According to PBEsol+DMFT, Ni_Mg in chalcopyrite MgSiP2 (substituted fraction x = 1/8) has a largest lasting moment of a d shell in the paramagnet of 0.143 μB and a largest instantaneous moment of a d shell of 0.919 μB.
According to PBEsol+DMFT, V_Ta^{0} (next to 8 W) in tetragonal W11NbTa4 in P-4m2 (supercell size: 32 atoms) has a largest lasting moment of a d shell in the paramagnet of 0.000 μB and a largest instantaneous moment of a d shell of 1.708 μB.
At the PBEsol+DMFT level, tetragonal Co7Mn3 in P4/mmm (remark: not the ground state) shows a largest lasting moment of a d shell in the paramagnet of 1.034 μB, a largest instantaneous moment of a d shell of 2.266 μB and a mass enhancement of the quasiparticles of 2.028.
According to PBEsol+DMFT, a sheet of CaMnCl4 in P2/m (2 layers) has a largest lasting moment of a d shell in the paramagnet of 4.877 μB and a largest instantaneous moment of a d shell of 4.889 μB.
According to PBEsol+DMFT, Pt substituting for Fe in CaFe6Ge6 in P6/mmm (1 in 18) has a largest lasting moment of a d shell in the paramagnet of 1.260 μB and a largest instantaneous moment of a d shell of 2.025 μB.
At the PBEsol+DMFT level, the (110) face of tetragonal CrPdO4 in I41md (film thickness 4.5 Å) shows a largest lasting moment of a d shell in the paramagnet of 0.049 μB and a largest instantaneous moment of a d shell of 1.683 μB.
According to PBEsol+DMFT, the (10-10) face of trigonal PdPt2LaSi2 in P-3m1 (film thickness 10.9 Å) has a largest lasting moment of a d shell in the paramagnet of 0.029 μB, a largest instantaneous moment of a d shell of 0.748 μB and a mass enhancement of the quasiparticles of 1.003.
According to PBEsol+DMFT, the (100) face of tetragonal FeYB in P4/nmm (film thickness 3.5 Å) has a largest lasting moment of a d shell in the paramagnet of 0.362 μB, a largest instantaneous moment of a d shell of 1.730 μB and a mass enhancement of the quasiparticles of 1.364.
At the PBEsol+DMFT level, karelianite (V2O3) shows a largest lasting moment of a d shell in the paramagnet of 1.615 μB and a largest instantaneous moment of a d shell of 2.055 μB.
At the PBEsol+DMFT level, a slab cut parallel to the (100) plane of Al2GaPdLa (~9 Å thick ({100} of the parent tetragonal lattice), outermost Al replaced by Tl) shows a largest lasting moment of a d shell in the paramagnet of 0.000 μB, a largest instantaneous moment of a d shell of 0.700 μB and a mass enhancement of the quasiparticles of 1.002.
According to PBEsol+DMFT, the (110) face of cubic Rh2MnZr in Fm-3m (film thickness 8.9 Å) has a largest lasting moment of a d shell in the paramagnet of 4.067 μB and a largest instantaneous moment of a d shell of 4.149 μB.
At the PBEsol+DMFT level, V_Co^{0} (next to 6 Co, 2 Mo, 1 Ni and 3 Ta) in trigonal NiCo8MoTa2 in P3m1 (supercell size: 36 atoms) shows a largest lasting moment of a d shell in the paramagnet of 0.775 μB and a largest instantaneous moment of a d shell of 1.800 μB.